| crystal | symmetry | system | functional | distance from W to its nearest atom (in the bulk, charge +1) [Å] | Löwdin charge of W (in the bulk, charge +1) [e] | Hirshfeld moment of W (in the bulk, charge +1) [μB] |
|---|---|---|---|---|---|---|
| SiC | P6₃mc | W substituting for Si at the 90° Si-core basal Shockley partial, 4H polytype, Burgers vector 1/3⟨1-100⟩, line along ⟨11-20⟩, glide plane (0001), core structure: glide set, with the double-period reconstruction, one defect per 12.3 Å of line | r²SCAN | 1.98 | 1.18 | 0.67 |